We ran DFT-PBE on the (112̄0) face of SnGe₄C [P3m1, #156] (5.9 Å film) and found that its surface energy σ is 0.2 J m⁻².
When the (110) face of zinc-blende aluminum nitride (4.6 Å film) is calculated with PET-OMat-S (machine-learned potential), the surface energy σ is 2.3 J m⁻².
When the (112̄0) face of RuIr [R3̄m, #166] (6.7 Å film) is calculated with DFT-PBE (remark: doubtful: it includes the strain energy of another functional's geometry), the surface energy σ is 3.0 J m⁻².
We ran DFT-PBE on the (010) face of CoNiSi [Pnma, #62] (3.6 Å film) (remark: doubtful: it includes the strain energy of another functional's geometry) and found that its surface energy σ is 2.1 J m⁻².
When the (11-20) surface of Sc3InN4 [R-3m] (8.1 Å film) is calculated with PET-MAD-S 1.6 (machine-learned potential), the surface energy σ is 2.7 J m⁻².
When the (110) face of TaCoSb [F4̄3m, #216] (8.4 Å film) is calculated with DFT-PBE, the surface energy σ is 1.0 J m⁻².
When the (101̄1) face of NaHg₂ [P6/mmm, #191] (10.7 Å film) is calculated with r2SCAN+D4+SOC (remark: doubtful: it includes the strain energy of another functional's geometry), the surface energy σ is 0.4 J m⁻².
When the (110) face of WCu [P4/mmm, #123] (3.7 Å film) is calculated with PET-OMAD-S (machine-learned potential), the surface energy σ is 2.4 J m⁻².
We ran MACE-MPA-0 (machine-learned potential) on the (110) face of B2 cobalt aluminide [Pm3̄m, #221] (12.0 Å film) and found that its surface energy σ is 2.1 J m⁻².
We ran PW91 on the (11-20) surface of LiNbO3-type ZnSnO3 [R3c] (10.7 Å film) (remark: doubtful: it includes the strain energy of another functional's geometry) and found that its surface energy σ is 1.3 J m⁻².
When the (112̄0) face of Ga₄P₂AsSb [R3m, #160] (6.1 Å film) is calculated with PBE+D3 (remark: doubtful: it includes the strain energy of another functional's geometry), the surface energy σ is 0.7 J m⁻².
We ran SevenNet-l3i5 (machine-learned potential) on the (100) surface of BaNi2AsP [I4mm] (5.9 Å film) and found that its surface energy σ is 0.8 J m⁻².